{"formula": "MnNi6Zn", "sg": "P4/mmm, tetragonal", "xc": "LDA", "total magnetic moment per atom [μ_B/atom]": 0.51}